| compound | symmetry | case | functional | remark | result | measured |
|---|---|---|---|---|---|---|
| amorphous HfO2 between Pt(111) electrodes | - | Hf atom (bonded to 7 O at 2.06 to 2.76 Å; 4.0 Å into the amorphous HfO2 from the electrode's outer plane) in a stack | PBEsol ΔSCF on r2SCAN geometries | atoms' shifts narrowly missed their lab check; one small model of the interface; the stack has a lower, rebuilt form; the oxide's binding energies are probably too high | Hf 4f BE shift vs. HfF₄(g) (solid from EF, gas from E_vac) -9.23 eV | - |
| In-Ga-O in the amorphous phase (In:Ga at. ratio 3:1) | - | Ga atom (bonded to 4 O; 3.66 Å from the defect) at interstitial H (charge -1; as a hydroxyl; nearest metals In at 2.7 Å, In at 2.7 Å, In at 2.7 Å, Ga at 2.8 Å and In at 3.2 Å) | LAK on r2SCAN geometries | such values missed their lab check; a learned potential made the glass; metals trap two of the electrons, and in HSE06 such forms are almost never as stable as charge +1; includes a lasting rearrangement of the glass | C_Q (e²qQ/h) of ⁷¹Ga -17.2 MHz | - |
| the gas-phase reaction SbI3 + H2O → SbI2(OH) + HI | - | - | transition-state theory on PBE0-D3(BJ) | not checked against measurements; the saddle lies below the separated products; the barrier from the reactants' complex may be much higher | log10 of the pseudo-first-order rate constant in s⁻¹ at 100 Pa of co-reactant and 200 °C -4.2; log10 of the pseudo-first-order rate constant in s⁻¹ at 100 Pa of co-reactant and 300 °C -2.9; log10 of the pseudo-first-order rate constant in s⁻¹ at 100 Pa of co-reactant and 400 °C -2.0 | - |
| gas-phase reaction PH2(tBu) → PH2 + tBu | - | - | a collision-limit estimate on PBE0-D3(BJ) | not checked against measurements | common logarithm of an upper bound on the high-pressure-limit rate constant in s⁻¹ at 200 °C -9.2; common logarithm of an upper bound on the high-pressure-limit rate constant in s⁻¹ at 300 °C -4.2; common logarithm of an upper bound on the high-pressure-limit rate constant in s⁻¹ at 400 °C -0.8 | - |
| perovskite-structured LaAlO₃ | - | (001) film at +2% biaxial strain, space group Imma, pseudocubic axes a ≤ b, single domain at 0 K and fixed strain | r2SCAN+rVV10 with PBEsol's Born charges and ε∞ | not checked against measurements | effective dielectric constant perpendicular to the film plane over a ±1 MV/cm field range 24.1; induced polarization along the film normal at E = 1 MV/cm 2.04 μC/cm²; dielectric energy storage density under a field of 1 MV/cm perpendicular to the film 1.02 J/cm³ | - |
| tantalum mononitride | P-6m2 | random distribution of Si on the Ta sublattice, 2.9 per 100 lattice sites, or 6% of the Ta sites | r2SCAN on PBEsol geometries | - | electronic density of states at the Fermi energy, N(EF) 0.085 states/(eV atom) | - |
| zinc- and hafnium-codoped wurtzite AlN, with 16.7% and 16.7% of cation sites occupied, respectively | - | (0001) film at +1% biaxial strain, one quasi-random Al32Zn8Hf8N48 cell | PBEsol | not checked against measurements | ε⊥(0) relative to c at fixed strain 10.24; κ33 (static, fixed strain) 14.55 | - |
| rutile SnO2 | P42/mnm | interstitial Mg | r2SCAN | - | shortest Mg–O bond length, q = +2 1.90 angstrom | - |
| amorphous HfO₂ film with Ti₃AlC(001) top and bottom electrodes | - | model's 4 O atoms bonded to three Hf and one Al in the amorphous HfO2 in a stack | PBEsol on r2SCAN geometries | atoms' shifts narrowly missed their lab check; one small model of the interface; the stack's own moments are left out; the shift's zero is unsure by a few tenths of an eV | average initial-state O 1s binding energy minus the mean value in the amorphous HfO₂ layer 3–5.5 Å from the metal 0.10 eV; O 1s ΔBE (initial state, min) vs. the a-HfO₂ average at 3–5.5 Å from the metal -0.20 eV; highest oxygen 1s core-level binding-energy shift (initial state) from the average over the amorphous HfO₂ region 3 to 5.5 Å from the metal 0.40 eV | - |
| diamond (carbon) | - | H interstitial, in its lowest form at each charge | DD-r2SCAN | - | algebraically smallest eigenvalue of Pij, the elastic dipole tensor, in the +1 charge state with EF at the valence-band edge (positive if the crystal expands) 5.3 eV; median eigenvalue of Pij for q = +1 and EF = Ev (positive = lattice expansion) 5.6 eV; largest principal elastic dipole component, q = +1, Fermi level referenced to and set at the VBM (positive sign for lattice dilation) 21.6 eV | - |
| In substituting for one Al atom in the outermost atomic layer of Al-terminated Al₃Ta(110) | - | - | rev-vdW-DF2 | this method missed its lab check on pure metals | substitution energy of In for Al (In referenced to gas-phase InH₃ minus 3/2 H₂, Al to solid Al) -1.95 eV; ΔE_seg (this site minus the equivalent site at 5.3 Å depth) -0.92 eV | - |
| reaction Ir(C2H4)2Cp(g) + 18 H2O(g) → Ir(s) + 9 CO2(g) + 49/2 H2(g) | - | - | ωB97M(2) with measured sublimation enthalpies | the same calculation in ωB97M-V missed its lab check | reaction enthalpy ΔH at T = 298 K 6.64 eV | - |
| gas-phase abstraction Rh(cod)Cp + OH → Rh(cyclo[CH2CH2CHCHCH2CHCHCH])Cp + H2O | - | cod: 1,5-cyclooctadiene | transition-state theory with Eckart tunneling on PW6B95-D3(BJ)//ωB97X-D3(BJ) | not checked against measurements | common logarithm of the high-pressure limiting rate coefficient in cm³ molecule⁻¹ s⁻¹ at 100 °C -13.0; common logarithm of the high-pressure limiting rate coefficient in cm³ molecule⁻¹ s⁻¹ at 200 °C -13.0; common logarithm of the high-pressure limiting rate coefficient in cm³ molecule⁻¹ s⁻¹ at 300 °C -13.0; common logarithm of the high-pressure limiting rate coefficient in cm³ molecule⁻¹ s⁻¹ at 400 °C -12.9 | - |
| interstitial Ru in amorphous Ti₄₂Si₈N₅₀ | - | relaxed from the largest voids, mean over sites | r2SCAN | this method missed its lab check; a learned potential made the glass; some hops end in hardly any well; single hops understate the barrier to diffusion | min Em (single hop) 0.94 eV; saddle-point solution energy of the lowest-barrier hop vs. bulk Ru 1.66 eV | - |
| polar orthorhombic Hf₀.₅Zr₀.₅O₂ (space group 29) with a cation-site Si fraction of 6.25% | - | stress-free, one quasi-random Hf15Zr15Si2O64 cell | HSE06 | not checked against measurements; the polar phase is strongly distorted | calculated band gap (counting any defect levels) 5.70 eV | - |
| β-Si3N4 | P63/m | C on N's site next to interstitial O, in its lowest form at each charge | HSE06 | the supercell may bias an open shell's anisotropy; a charge isn't stable at this strain; not checked against measurements | (0/-1) charge transition level above the VBM at +1.5% hydrostatic volume change 1.434 eV; (0/-1) charge transition level above the VBM at +2% biaxial strain in the (001) plane 1.651 eV | - |
| unsupported 6-cation-layer Hf₀.₅Zr₀.₅O₂ (010) slab cleaved from the monoclinic P21/c phase | - | Hf and Zr in alternate planes, with 1 H2O taken up on each face per 27 Å² cell | one-shot HSE06 on r2SCAN+rVV10 orbitals and geometries | not checked against measurements | energy with respect to the bulk monoclinic (P21/c) phase and isolated H₂O at 0 K 177.4 meV per cation | - |
| reaction Hdmap* → dmap* + H* on Cu(111) | - | Hdmap: 1-dimethylamino-2-propanol, dmap: 1-dimethylamino-2-propoxide | optB88-vdW//rev-vdW-DF2 | the same calculation in rev-vdW-DF2 missed its lab check | forward barrier Ea,fwd, referenced to the adsorbed reactant 1.02 eV; TS energy vs. gas-phase reactant 0.09 eV | - |
| GeO⁺ + F + 2e⁻ channel in electron ionization of gaseous GeOF | - | - | ωB97M-V//ωB97X-D3(BJ) | not checked against measurements | thermochemical reaction threshold ΔE(0 K) 13.29 eV | - |
| hcp Ru(0001) / 1 atomic plane of rock-salt TiN(001) / hcp Ru(0001) junction | - | listed from the bottom up, matched at 16:11:16 surface cells, strained by up to 2.1%, each crystal's close-packed rows turned from the last one's by 4° then 4° | PBEsol + Landauer transport | the same calculation in r2SCAN missed its lab check on sharp joins of pure metals; an idealized interface; a layer is distorted or partly rebuilt; a lower structure may exist | area-specific resistance 1.34 fΩ m²; mean electron reflectance 69.2 %; Landauer conductance per unit area 0.5171 ×10¹⁵ S/m² | - |
| amorphous SiO₂ with 4.1×10¹⁴ OH/cm² | - | reaction O-H* + Ru(EtCp)2 → O-Ru(EtCp)* + EtCpH (Ru(EtCp)2 = bis(ethylcyclopentadienyl)ruthenium) at a full inhibitor layer of butyl(dimethylamino)dimethylsilane (bound by SiMe2(nBu)(NMe2) + H* → SiC6H15* + C2H7N; 2.1 per nm²), 1.45 nm² cell | rev-vdW-DF2//r2SCAN+rVV10 | not checked against measurements; one patch of a glass that a learned potential made; the separated products may be too high; the slab has a lower form | ΔE_rxn (separated reactants → separated products) 2.31 eV | - |
| amorphous In-Ga-Zn-O (In:Ga:Zn = 1:3:6) | - | Zn atom (neighbours O at 1.95, 1.97, 1.99 and 2.05 Å; nearest metal Zn at 3.03 Å; 4.53 Å from the defect) at an O vacancy (charge +1; the missing O was bonded to 2 Ga and 2 Zn; nearest metals Ga at 1.8 Å, Zn at 1.9 Å, Ga at 2.4 Å, Zn at 2.4 Å and Ga at 3.5 Å) | LAK on r2SCAN geometries | a learned potential made the glass; this form is never the stable one in HSE06 | s contribution to the local spin moment in the PAW sphere 0.001 electrons; p-orbital spin population in the atom's PAW sphere 0.001 electrons; l = 2 spin population in the atom's PAW augmentation sphere 0.002 electrons | - |
| amorphous Si₃₆N₂₂C₂₈H₅₄ (SiCN:H, [H] = 39 at.%) | - | reaction Si-H + CH3OH → Si-OCH3 + H2 of one molecule with one Si-H bond, at one 1.49 Å bond picked for a low product, with the attacked Si bonded to 1 H, 1 N and 2 C, and the leaving H to 1 Si | PBE0-D3(BJ) on r2SCAN+rVV10 geometries | the glass is a bond-switching model | calculated electronic gap of the cell at k = 0 before the gas molecule enters 5.49 eV; calculated Γ-point band gap of the supercell in the pre-reaction complex 5.55 eV; calculated supercell bandgap at the Γ point in the transition state 5.51 eV; calculated HOMO–LUMO gap of the product cell at Γ 5.55 eV | - |
| silicon | Fd-3m | in shear on (111) along [1-10], other stresses relaxed | r2SCAN | - | ε⊥ (normal to the slip plane) at shear strain γ = 21% 0.2 %; ε⊥ (normal to the slip plane) at shear strain γ = 24.5% 0.0 %; ε⊥ (normal to the slip plane) at shear strain γ = 28% -0.3 %; ε⊥ (normal to the slip plane) at shear strain γ = 31.5% -0.7 %; ε⊥ (normal to the slip plane) at shear strain γ = 35% -1.0 % | - |
| zinc-blende indium(III) arsenide | - | As-site F, neutral, F relaxed off the site, like an interstitial beside a vacancy, 1e20 defects/cm³ | PBEsol (partly with r2SCAN force constants) + T-matrix and Boltzmann transport | the same calculation in r2SCAN missed its lab check; the host's gap nearly or wholly closes in this functional; rough, as an atom is too loosely held to be harmonic | lattice thermal conductivity κL at 300 K in the mass-only approximation for defect scattering 18.8 W/(m K); κ_lat at 300 K with the defect modeled as a pure force-constant perturbation 7.07 W/(m K) | - |
| amorphous In-Ga-Zn-O (In:Ga:Zn = 2:3:1) | - | Ga atom (neighbours O at 1.80, 1.87, 1.87 and 1.89 Å; nearest metal Ga at 3.11 Å; 4.17 Å from the defect) at an O vacancy (charge +1; the missing O was bonded to 2 In, 1 Ga and 1 Zn; nearest metals In at 1.9 Å, Zn at 2.2 Å, In at 2.4 Å, Ga at 2.6 Å and Ga at 3.7 Å) | HSE06 on r2SCAN geometries | not checked against measurements; a learned potential made the glass; it may ionize in a larger cell; this method's Ga and In couplings were 30 to 70% too small in two measured radicals; the isotropic part lacks core polarization; this form is never the stable one in HSE06 | isotropic average Tr(A)/3 of the ⁶⁹Ga hyperfine tensor 78.3 MHz; principal ⁶⁹Ga hyperfine coupling constant of smallest magnitude 75.3 MHz; intermediate-magnitude principal value of the ⁶⁹Ga hyperfine tensor 75.7 MHz; principal value of A(⁶⁹Ga) with the largest magnitude 83.9 MHz | - |
| titanium mononitride | Fm-3m | free-standing [110] NW (diameter 0.57 nm), 8 atoms per repeat, as Ti4N4, 300 K, current along the wire | r2SCAN | not checked against measurements; magnetic here, unlike the bulk, perhaps spuriously | Sharvin conductance at a Fermi-level offset of -0.2 eV 2.58 G₀; Sharvin conductance at a Fermi-level offset of -0.1 eV 2.81 G₀; Sharvin conductance at a Fermi-level offset of +0.1 eV 1.03 G₀; Sharvin conductance at a Fermi-level offset of +0.2 eV 1.01 G₀ | - |
| monoclinic ZrO2(010) between TiN(001) electrodes with 5.5 more O per nm² | - | O atom (bonded to 1 H at 1.02 Å, 1 Ti at 2.02 Å and 1 Zr at 2.06 Å; bonded to the added H; 2.0 Å into the monoclinic ZrO2(010) from the electrode's outer plane) at H on O's site (2.0 Å into the monoclinic ZrO2(010) from the electrode's outer plane) in a stack | r2SCAN ΔSCF | atoms' shifts narrowly missed their lab check; one small model of the interface; includes a wider rearrangement of the stack; atoms move off their sites; the oxide's binding energies are probably too high | O 1s binding energy relative to the Fermi level, calibrated to one measured line 530.97 eV | - |
| sixth transition state in the aqueous cleavage of the Si-N bond of Si(NH2)2(OH)-N(SiH3)2 (a cluster model of silicon nitride) by HF | - | 3 further explicit waters, etchant at 1 mol/L, associative path; at this point: Si-N breaks | B3LYP-D4/C-PCM | - | Si–N(leaving group) distance 2.533 angstrom; absolute value of the imaginary frequency 92 cm⁻¹ | - |
| dinickel silicide (110) surface | Pnma | outer planes as cut: Si/Si/Ni/Ni at depths of 0.0/0.2/0.4/0.7 Å, axes: 5.0 × 3.7 × 7.0 Å | rev-vdW-DF2 | not checked against measurements | work function φ 5.03 eV | Ni2Si (Pnma): work function = 4.94 eV |
| Heusler Pd2ScAl | Fm-3m | - | r2SCAN | the lattice has imaginary phonons at 295 K in one or more functionals | a 6.3428 angstrom | - |
| InGaZnO4 | P2/m | Al on Ga's site next to N on O's site, Ga and Zn ordered in rows, charge +2, spin 1/2, on the O site with 2 Ga and 2 Zn at a mean 1.99 Å, about Cs symmetry, nucleus: O with 2 Ga at 1.87 to 2.17 Å and 2 Zn at 1.97 to 2.00 Å, 3.29 Å from the atom with the most spin, mean of 2 alike | r2SCAN on HSE06 geometries | in a test radical the isotropic part was over 25% off the all-electron value | isotropic hyperfine parameter a for ¹⁷O -3.65 MHz; ¹⁷O anisotropic hfi parameter (A∥ − a)/2 -2.81 MHz | - |